DFT results

crystal & system & theory & remark & result \\
\hline
amorphous In-Ga-Zn oxide (In:Ga:Zn = 10:1:1) & O atom (bonded to 3 In and 1 Zn at 2.08 to 2.52 Å), defect-free, quenched sample 3 & LAK on r²SCAN geometries & such values missed their lab check; a learned potential made the glass & oxygen-17 quadrupolar coupling C_Q -2.38 MHz \\
a-InGaZnO (In:Ga:Zn = 1:1:4) & O atom (neighbours Zn at 1.87 Å (which has 4 O), Zn at 1.89 Å (4 O), Zn at 1.89 Å (5 O); 1.98 Å from the defect) at an O vacancy (charge +2; the missing O was bonded to 1 Ga and 3 Zn; nearest metals Zn at 1.8 Å, Zn at 2.3 Å, Zn at 2.3 Å, Ga at 2.3 Å and Ga at 3.2 Å) & LAK on r²SCAN geometries & such values missed their lab check; a learned potential made the glass; includes a lasting rearrangement of the glass & oxygen-17 quadrupolar coupling C_Q 3.35 MHz; quadrupolar asymmetry parameter η$_Q$ 0.25 \\
amorphous In-Zn oxide (In:Zn = 1:3) & O atom (bonded to 4 Zn at 1.93 to 2.18 Å), defect-free, quenched sample 2 & DFT-r2SCAN & such values missed their lab check; a learned potential made the glass & oxygen-17 quadrupolar coupling C_Q -1.76 MHz; quadrupolar asymmetry parameter η$_Q$ 0.48 \\
low-density a-InGaZnO$_4$ (ρ = 4.75 g/cm³) & O atom (bonded to 2 In and 1 Zn at 1.89 to 2.12 Å), defect-free, melt-quenched sample 4 & HSE06 on r²SCAN geometries & such values missed their lab check; a learned potential made the glass & oxygen-17 quadrupolar coupling C_Q 5.64 MHz \\
a-InGaZnO (In:Ga:Zn = 5:1:6) & O atom (bonded to 3 In and 1 Zn at 2.01 to 2.38 Å), defect-free, melt-quenched sample 1 & r²SCAN with semicore states & such values missed their lab check; a learned potential made the glass & oxygen-17 quadrupolar coupling C_Q 4.10 MHz \\
a-InGaZnO (In:Ga:Zn = 4:2:3) & O atom (bonded to 1 In, 1 Ga and 1 Zn; 2.51 Å from the defect) at an O vacancy (charge +2; the missing O was bonded to 2 In, 1 Ga and 1 Zn; nearest metals Zn at 1.8 Å, Ga at 2.5 Å, In at 2.6 Å, In at 2.7 Å and Zn at 3.5 Å) & HSE06 on r²SCAN geometries & such values missed their lab check; a learned potential made the glass; the structure isn't a minimum in HSE06 & oxygen-17 quadrupolar coupling C_Q 4.50 MHz \\
a-InGaZnO (In:Ga:Zn = 2:2:1) & O atom (bonded to 1 In and 2 Ga; 2.55 Å from the defect) at interstitial H (charge -1; as H on metal; nearest metals Ga at 1.8 Å, Zn at 1.9 Å, In at 2.0 Å, Ga at 3.3 Å and Zn at 3.7 Å) & DFT-r2SCAN & such values missed their lab check; a learned potential made the glass; usually not the lowest form at this charge & oxygen-17 quadrupolar coupling C_Q 3.64 MHz; quadrupolar asymmetry parameter η$_Q$ 0.78 \\
amorphous In-Zn oxide (In:Zn = 1:2) & O atom (bonded to 3 Zn at 1.85 to 1.94 Å), defect-free, quenched sample 2 & r²SCAN with semicore states & such values missed their lab check; a learned potential made the glass & oxygen-17 quadrupolar coupling C_Q 4.59 MHz \\
a-InGaZnO (In:Ga:Zn = 3:1:2) & O atom (neighbours Ga at 1.95 Å (which has 5 O), In at 2.05 Å (5 O), In at 2.15 Å (6 O), In at 2.35 Å (4 O); 2.9 Å from the defect) at an O vacancy (charge 0; the missing O was bonded to 3 In and 1 Zn; nearest metals Zn at 1.6 Å, In at 1.9 Å, In at 2.5 Å, In at 2.9 Å and In at 3.1 Å) & DFT-r2SCAN & such values missed their lab check; a learned potential made the glass; it may ionize in a larger cell & oxygen-17 quadrupolar coupling C_Q 2.23 MHz; quadrupolar asymmetry parameter η$_Q$ 0.65 \\
amorphous In-Ga-Zn oxide (In:Ga:Zn = 2:1:2) & O atom (bonded to 1 In, 1 Ga and 1 Zn at 1.82 to 2.06 Å), defect-free, quenched sample 1 & LAK on r²SCAN geometries & such values missed their lab check; a learned potential made the glass; the sign means little, as η is near 1 & oxygen-17 quadrupolar coupling C_Q 4.61 MHz \\
a-InGaZnO (In:Ga:Zn = 2:1:3) & O atom (bonded to 3 In and 1 Zn; 3.58 Å from the defect) at interstitial H (charge +1; as a hydroxyl; nearest metals Zn at 2.3 Å, Zn at 2.3 Å, Zn at 2.7 Å, Zn at 2.7 Å and Ga at 2.8 Å) & HSE06 on r²SCAN geometries & such values missed their lab check; a learned potential made the glass & oxygen-17 quadrupolar coupling C_Q 1.62 MHz \\
a-InGaZnO (In:Ga:Zn = 3:2:1) & O atom (bonded to 1 In and 2 Ga at 1.89 to 2.12 Å), defect-free, melt-quenched sample 2 & r²SCAN with semicore states & such values missed their lab check; a learned potential made the glass & oxygen-17 quadrupolar coupling C_Q 3.51 MHz \\